DFT results

AlGaN2 (#156), neutral Al antisite on the Ga site (Al_Ga) (site 2 of 2), vs. pure elements, 32 atoms/cell by optB88-vdW (remark: doubtful: it includes the strain energy of another functional's geometry) -> energy of formation -2.23 eV
Ga2TeSe (#160), 2D sheet, 4 layers thick by rVV10 (remark: doubtful) -> conduction band minimum below the vacuum level 4.34 eV
HfZr2Ni3Al3 (#38) by DFT-PBEsol -> formation energy from the elements -0.66 eV per atom
Ba2TiSnO6 (#123) by r²SCANh -> calculated band-gap energy 3.06 eV